DFT results

| Crystal | Space group | System | Method | Remark | Result |
|---|---|---|---|---|---|
| beta-HgS | - | - | GGA-PBEsol | - | E − E(P3m1) -1.95 meV atom⁻¹ |
| Ar | Fm-3m | at 4 GPa | LDA | doubtful | mh* (harmonic average over directions) 1.311 mₑ |
| HfZrIr6B | F-43m | +1.5% biaxial strain in the (001) plane | BEEF-vdW | - | N(E) within ~0.2 eV of EF 0.419 states/eV per atom |
| double perovskite La2O6PtZn | - | - | GGA-PBEsol | - | formation energy -2.30 eV per atom |
| rhombohedral perovskite KNbO3 | - | +1.5% shear strain between [11-20] and [1-100] | r²SCAN | - | E(ε) − E(0) 0.672 meV atom⁻¹; shear stress component 1.090 GPa |
| AuIn | Pnma | +3.6% uniaxial strain along [100] | HSE06 | - | average volume per atom 21.4 Å³ per atom |
| NbSe8W3 | Pmm2 | - | r²SCAN+D3(BJ) | - | unit-cell edge length a 3.339 Å; b-axis length 12.94 Å; lattice constant c 5.786 Å; density 8.474 g cm⁻³; mean nearest-neighbour (NN) spacing 2.537 Å |
| NiReSn | P-43m | at 20 GPa | LDA (VWN) | - | N(E) within ~0.4 eV of EF 0.904 states/eV per atom; maximum local spin moment 0.000 μ_B |
| MgSnBi2 | P4/mmm | - | LDA | doubtful | N(E) within ~0.2 eV of EF 0.516 states/eV per atom; average Fermi velocity 7.507 10⁵ m/s |
| As3Ga3InSb | P3m1 | - | GGA-PBEsol | - | density 5.446 g cm⁻³; mean nearest-neighbour (NN) spacing 2.506 Å; unit-cell edge length a 4.152 Å; lattice constant c 13.69 Å; mean distance between the arsenic site and the 4 closest atoms 2.534 Å |
| BaSe3Ti | P63/mmc | +1% uniaxial strain along [0001] | GGA-PBEsol | - | average volume per atom 24.8 Å³ per atom |
| InMg4Se5 | I4/mmm | - | r²SCAN | - | N(E) within ~0.2 eV of EF 0.059 states/eV per atom |